Q: What does HISS give for an O vacancy with added S near the interface of orthorhombic Hf0.5Zr0.5O2(100) on amorphous SiO2 (0.7 Å into the orthorhombic Hf0.5Zr0.5O2 from interface 1) (remark: one site in one model; the defect moves or rebonds away from this site; includes a wider rearrangement of the stack; the same calculation in HSE06 missed its lab check)?
A: The transition level above valence band of orthorhombic Hf0.5Zr0.5O2 (+6/+2) is 2.58 eV.

Q: What does HSE06 give for an O vacancy with added 2 H near the interface of orthorhombic Hf0.5Zr0.5O2(100) on amorphous Al2O3 (0.7 Å into the amorphous Al2O3 from interface 1) (remark: one site in one model; the passivant doesn't stay bonded at the defect; this method missed its lab check)?
A: The transition level above valence band of orthorhombic Hf0.5Zr0.5O2 (+4/+2) is 2.65 eV.